Computed values

r2SCAN run on MoP [P-6m2], Mg migration by the interstitial mechanism (remark: not checked against measurements) finished: activation energy for migration within the (001) plane = 1.08 eV, migration barrier in all three dimensions = 1.61 eV, solution energy at the highest saddle point, relative to bulk Mg = 6.91 eV
RPBE on r2SCAN geometries run on TiSi [Pnma], Ru_i diffusion, axes b < c < a (remark: not checked against measurements) finished: migration barrier Em (∥ [010]) = 1.18 eV, migration barrier in all three dimensions = 1.50 eV, solution energy at the highest saddle point, relative to bulk Ru = 4.37 eV
RPBE on r2SCAN geometries run on Ni3Si [Pm-3m], In_i diffusion (remark: not checked against measurements; a lower, disordered structure isn't counted) finished: migration barrier in all three dimensions = 1.81 eV, solution energy at the highest saddle point, relative to bulk In = 6.43 eV
RPBE on r2SCAN geometries run on Ta2AlC [P63/mmc], Mg_i diffusion (remark: not checked against measurements) finished: activation energy for migration within the (001) plane = 0.48 eV, upper bound on the 3D migration barrier = 8.38 eV, solution energy at the highest saddle point, relative to bulk Mg = 3.42 eV